Simulation summary

amorphous SiO2 with 4.1 OH per nm², band of the antisymmetric Si-O stretch of O bonded to two Si (mixed with the O-C stretch of CH3 bonded to O; one mode per cell) at the reacting site after the step O-H* + Si(nPr)(OMe)3 → O-Si(OMe)3* + C3H8, 1.5 nm² cell
functional: GGA-PBEsol
remark: one small patch, and a learned potential made the glass; the product may have lower forms
mean internuclear distance r of the bonds taking part in the stretch: 1.624 Å

amorphous InGaZnO4 with 6.9 OH per nm², band of the antisymmetric C-H stretch of CH3 bonded to Al (4 modes per cell) at the reacting site after the step O-H* + AlMe3 → O-AlMe2* + CH4, 1.2 nm² cell
functional: r2SCAN+rVV10
remark: one small patch, and a learned potential made the glass; the product may have lower forms
mean internuclear distance r of the bonds taking part in the stretch: 1.097 Å
Cartesian force constant of the bonded pair projected onto the bond axis: 29.3 eV/Å²

pristine Mo(110), band of the C-C stretch of CH bonded to two C and Co (mixed with the bend of CH bonded to two C and Co; the higher in wavenumber of 2 such; 2 modes per cell) at the reacting site after the step CoCp(CO)2 → Co(C5H5)(CO)* + CO*, computational cell 1.1 nm² in area
functional: r2SCAN+rVV10
remark: the product may have lower forms
mean internuclear distance r of the bonds taking part in the stretch: 1.428 Å
Cartesian force constant of the bonded pair projected onto the bond axis: 27.4 eV/Å²
relative contribution of the named vibration to the band: 74 %

NH2/NH-terminated β-Si3N4(0001) (6.0 NH2 nm⁻², 6.0 NH nm⁻²), band of the C-O stretch of CO bonded to Ru (the lower in wavenumber of 2 such; one mode per cell) at the reacting site after the step Ru(chd)(CO)3 → Ru(chd)(CO)2* + CO (chd = 1,3-cyclohexadiene), computational cell 1.5 nm² in area
functional: rev-vdW-DF2
remark: the product may have lower forms
mean internuclear distance r of the bonds taking part in the stretch: 1.172 Å

clean Si(111)-2×2 with adatoms, band of the antisymmetric Si-Cl stretch of Cl bonded to Si (one mode per cell) at the reacting site after the step SiH2Cl2(g) → SiHCl2* + H* (at an adatom and the nearest rest atom (bare Si and bare Si)), 1.5 nm² cell
functional: r2SCAN+rVV10
remark: the product may have lower forms
mean internuclear distance r of the bonds taking part in the stretch: 2.053 Å
Cartesian force constant of the bonded pair projected onto the bond axis: 14.8 eV/Å²

bare monoclinic HfO2(-111), band of the antisymmetric Si-C stretch of CH3 bonded to Si (mixed with the rock of CH3 bonded to Si; skeletal bend at Si bonded to two C, N and O; one mode per cell) at the reacting site after the step SiMe2(NMe2)2 → SiMe2(NMe2)* + NMe2*, 1.3 nm² cell
functional: rev-vdW-DF2
remark: the product may have lower forms
mean internuclear distance r of the bonds taking part in the stretch: 1.862 Å

α-Al2O3(1-102) (hydroxylated, terminal OH: 4.1 nm⁻², bridging OH: 4.1 nm⁻²), band of the Si-O stretch of O bonded to Al and Si (mixed with the Al-O stretch of O bonded to Al and Si; one mode per cell) at the reacting site after the step O-H* + SiMe3(NMe2) → O-SiMe3* + HNMe2, computational cell 1.2 nm² in area
functional: rev-vdW-DF2
remark: the product may have lower forms
mean internuclear distance r of the bonds taking part in the stretch: 1.655 Å